Computed values

monoclinic La2SeSF2 (P21/m, #11) (superlattice with a 2 + 2 repeat) was studied in HLE17, where its hole mass (harmonic mean over directions) equals 1.572 m_e.
triclinic LiCuSiS3 (P1, #1) (superlattice with a 1 + 1 repeat) was studied in TASK (remark: doubtful), where its hole mass (harmonic mean over directions) equals 0.923 m_e.
monoclinic AgAuGeO2 (C2/c, #15) was studied in PBEsol, where its hole mass (harmonic mean over directions) equals 0.420 m_e.
Within r²SCAN+D3(BJ), rhombohedral Cs2LuScTe4 (R-3m, #166) (superlattice with a 2 + 2 repeat) is found to have a hole mass (harmonic mean over directions) of 0.342 m_e.
trigonal NiPtO4 (P-3m1, #164) (superlattice with a 2 + 2 repeat) was studied in r2SCAN, where its hole mass (harmonic mean over directions) equals 2.437 m_e.
triclinic Cu2InAlS2TeSe (P1, #1) (superlattice with a 1 + 1 repeat) was studied in AM05, where its hole mass (harmonic mean over directions) equals 0.349 m_e.
Within LDA, orthorhombic ordered Zn0.5Cd0.5As2 (F222, #22) (superlattice with a 1 + 1 repeat) is found to have a hole mass (harmonic mean over directions) of 0.197 m_e.
monoclinic Sc2AlGaN4 (Pm, #6) (superlattice with a 2 + 2 repeat) was studied in PBEsol (remark: doubtful), where its hole mass (harmonic mean over directions) equals 1.159 m_e.
Within PBEsol+D3(BJ), CuCNSe (R3m) is found to have a hole mass (harmonic mean over directions) of 0.568 m_e.
Within vdW-DF2, rhombohedral Ag2AlGaO4 (R-3m, #166) (superlattice with a 1 + 1 repeat) (remark: doubtful) is found to have a hole mass (harmonic mean over directions) of 0.788 m_e.
trigonal BaSrMg2P2H2 (P3m1, #156) (superlattice with a 1 + 1 repeat) was studied in HSE06, where its hole mass (harmonic mean over directions) equals 0.559 m_e.
Ti2Ru3BiSb (R3m) (1 + 1 superlattice) was studied in PBEsol (remark: doubtful: the gap is so narrow that the bands may be inverted), where its hole mass (harmonic mean over directions) equals 0.625 m_e.
BaSr2TeS2 (Cc) was studied in HSE06, where its hole mass (harmonic mean over directions) equals 0.521 m_e.
cubic Sr2GaNbO6 (Fm-3m, #225) was studied in r2SCAN (remark: doubtful), where its hole mass (harmonic mean over directions) equals 1.215 m_e.
Within LDA, InSH (Pm) is found to have a hole mass (harmonic mean over directions) of 0.964 m_e.
Within PBEsol, MgPb2SnSe2S2 (Cm) (1 + 1 superlattice) (remark: doubtful: the gap is so narrow that the bands may be inverted) is found to have a hole mass (harmonic mean over directions) of 0.172 m_e.
triclinic RbKH2S2O6 (P1, #1) (superlattice with a 1 + 1 repeat) was studied in LDA (remark: doubtful), where its hole mass (harmonic mean over directions) equals 5.518 m_e.
Ca2Mg4Se3S3 (P2/c) (2 + 2 superlattice) was studied in HSE06, where its hole mass (harmonic mean over directions) equals 0.481 m_e.
Within LAK, monoclinic CsKAu2Cl8 (C2, #5) (superlattice with a 1 + 1 repeat) is found to have a hole mass (harmonic mean over directions) of 4.878 m_e.
Within HSE06, orthorhombic MgCdZn2Se4 (Pmm2, #25) is found to have a hole mass (harmonic mean over directions) of 0.396 m_e.
Within r2SCAN, CsRbZn2P2 (P-3m1) is found to have a hole mass (harmonic mean over directions) of 0.220 m_e.
Zn2SeS (P-4m2) (4 + 4 superlattice) was studied in LDA, where its hole mass (harmonic mean over directions) equals 0.302 m_e.
Within HLE16, Hf2Au2InGa (R3m) (1 + 1 superlattice) (remark: doubtful) is found to have a hole mass (harmonic mean over directions) of 0.701 m_e.
Within rSCAN, monoclinic Li3AgH4Se4 (P2, #3) is found to have a hole mass (harmonic mean over directions) of 0.763 m_e.